Computed values

| Crystal | Case | Method | Remark | Result |
|---|---|---|---|---|
| cobalt at the coincidence-lattice interface of iridium (111) with the oxygen-terminated (0001) face of α-quartz SiO2 | 1 solute per 0.83 nm², 13:4 surface unit cell match, twist angle 13.9°, SiO2 strain -0.4% and -0.4% | r2SCAN | this method missed its lab check; an idealized interface, with no sites tried inside the SiO2; the partner has distorted; the fracture surfaces are metastable; the bare oxygen-rich face may have a lower form | solute-induced change in the work of separation per solute atom in the Rice-Wang model, solute on the Ir side after fracture (negative = embrittling) 0.96 eV; change in work of separation per unit area (solute on the Ir fracture surface) 0.18 J/m^2 |
| substitutional Mn on an Mo site at the coincidence interface between tetragonal MoSi2(110) and Si-terminated cubic 3C-SiC(111) | 1 solute per 0.71 nm², 4:9 surface unit cell match, twist angle 0.1°, SiC strain -2% and -2.3% | PBEsol | the same calculation in r2SCAN missed its lab check; an idealized interface, with no sites tried inside the SiC; includes a transfer of charge that parted faces wouldn't have | free-surface minus interface segregation energy per solute atom (Rice-Wang, negative = embrittling), with the solute on the SiC fracture surface 2.30 eV |
| interstitial N at the metastable form of the coincidence interface of C54 TiSi2(001) with N-terminated wurtzite AlN(000-1) | solute coverage of one atom per 0.79 nm², surface unit cells matched 4:9, relative rotation 0.1°, 2.5% and 1.9% strain on AlN, a < b < c setting | r2SCAN | this method missed its lab check; an idealized interface, with no sites tried inside the AlN; the clean interface may be only metastable; the fracture surfaces are metastable; the conductor would break within itself first | free-surface minus interface segregation energy per solute atom (Rice-Wang, negative = embrittling), with the solute on the TiSi2 fracture surface 0.01 eV; change in interfacial work of separation ΔW_sep per area, solute on the TiSi2 side after fracture 0.00 J/m^2 |
| Zr at the coincidence interface of Rh(111) with cubic (3C) SiC(111) terminated by Si | 1 solute per 0.75 nm², 4:3 surface unit cell match, twist angle 30°, SiC strain 0.7% and 0.7% | PBEsol | the same calculation in r2SCAN missed its lab check; an idealized interface, with no sites tried inside the SiC; the conductor would break within itself first | solute-induced change in the work of separation per solute atom in the Rice-Wang model, solute on the Rh side after fracture (negative = embrittling) -0.05 eV |
| Cr at the (21-31) twin boundary in hcp Ru | one solute atom per 0.93 nm² | r2SCAN | only its sign was checked against measurements; the host has moments that may be an artifact | solute-induced change in the work of separation per solute atom in the Rice-Wang model, solute staying where cleavage leaves it (negative = embrittling) -0.14 eV; work of separation with solute minus that without, per area (solute not moved to another surface site after cleavage) -0.02 J/m^2 |
| magnesium substituted for titanium at the (131) twin boundary in C54-structured TiSi2 | boundary solute density of one atom per 0.73 nm², a, b and c assigned from shortest to longest axis | RPBE | not checked against measurements; may depend strongly on the coverage | solute-induced change in the work of separation per solute atom in the Rice-Wang model, solute staying where cleavage leaves it (negative = embrittling) -0.55 eV |
| Al replacing Mo at the coincidence heterointerface of the tetragonal polymorph of MoSi2, (110) face, and the N-terminated (111) face of TiN | 1 solute per 0.71 nm², 4:9 surface unit cell match, twist angle 0.1°, TiN strain 0.9% and 0.6% | r2SCAN | this method missed its lab check; an idealized interface, with no sites tried inside the TiN; a lower, rearranged form isn't counted; the fracture surfaces are metastable | free-surface minus interface segregation energy per solute atom (Rice-Wang, negative = embrittling), with the solute on the MoSi2 fracture surface -1.00 eV; change in interfacial work of separation ΔW_sep per area, solute on the MoSi2 side after fracture -0.23 J/m^2 |
| P impurity in the Σ27 (115)/[1-10] symmetrical tilt grain boundary of fcc Cu | one solute per 1.00 nm² of boundary area | RPBE | only its sign in r2SCAN was checked against measurements | solute-induced change in the work of separation per solute atom in the Rice-Wang model, solute staying where cleavage leaves it (negative = embrittling) -0.51 eV |